First-principles data

[G0W0@HSE06 with spin-orbit coupling] LaHfRh [P4/nmm]: E_inv (G0W0, negative for inverted bands) = -1.64 eV, classification margin from one-shot GW = 0.08 eV
[G0W0@HSE06 with spin-orbit coupling] Lu2SiI2 [R-3m, rhombohedral]: E_inv (G0W0, negative for inverted bands) = 1.12 eV, classification margin from one-shot GW = 1.12 eV
[G0W0@HSE06 with spin-orbit coupling] rock-salt lanthanum monophosphide: E_inv (G0W0, negative for inverted bands) = 0.46 eV, classification margin from one-shot GW = 0.46 eV
[G0W0@HSE06 with spin-orbit coupling] SnGe2As3 [C2/m, monoclinic]: E_inv (G0W0, negative for inverted bands) = 0.71 eV, classification margin from one-shot GW = 0.71 eV
[G0W0@HSE06 with spin-orbit coupling] ZnSnSb2 [I-42d]: E_inv (G0W0, negative for inverted bands) = 0.39 eV, classification margin from one-shot GW = 0.39 eV
[G0W0@HSE06 with spin-orbit coupling] TiMoAl6 [P4/mmm, tetragonal]: E_inv (G0W0, negative for inverted bands) = -1.95 eV, classification margin from one-shot GW = 0.04 eV
[G0W0@HSE06 with spin-orbit coupling] MgSnSb2 [I-42d, tetragonal]: E_inv (G0W0, negative for inverted bands) = 1.01 eV, classification margin from one-shot GW = 1.01 eV
[G0W0@HSE06 with spin-orbit coupling] In2GeSe [I-42d]: E_inv (G0W0, negative for inverted bands) = 0.49 eV, classification margin from one-shot GW = 0.49 eV